When titanium substituted for aluminum at the coincidence-site-lattice (CSL) interface of NiAl(110) and Ru(0001) (Γ = 1/0.93 atoms/nm², 8:15 interface supercell, twisted by 30°, Ru lattice strained -0.2% and -2.2%) is calculated with r²SCAN (remark: not checked against measurements; an idealized interface, with no sites tried inside the Ru; the conductor would break within itself first), the free surface segregation energy, substitutional bulk NiAl reference, solute at the Ru fracture surface, negative for binding is 1.47 eV.